Calculated properties

Calculations on the initial uptake of bis(N,N'-diisopropylacetamidinato)cobalt with no inhibitor on bare Ru(0001) vs. a-SiO2 (4.1 OH/nm²) (precursor at 10 Pa) with transition-state theory on optB88-vdW//r²SCAN+rVV10 (no better than guessing on published processes) (remark: r2SCAN+rVV10 missed its lab check on sticking probabilities; first steps on ideal surfaces, not a film's selectivity; one patch of a glass that a learned potential made; the slab has a lower form; this approach missed its lab check on selectivity; uptake on Ru(0001) may be too high; uptake on SiO2 is rough) yield a log10 of the relative uptake rate on Ru(0001) versus SiO2 at 150 °C of 0.0, a log10 of the relative uptake rate on Ru(0001) versus SiO2 at 250 °C of 0.8 and a log10 of the relative uptake rate on Ru(0001) versus SiO2 at 350 °C of 2.4.